* glassy SiN1.222 (ρ = 2.805 g/cm³): r2SCAN+rVV10 (remark: a learned potential made the glass) average Z*(N) -2.55 e, average Z*(Si) 3.12 e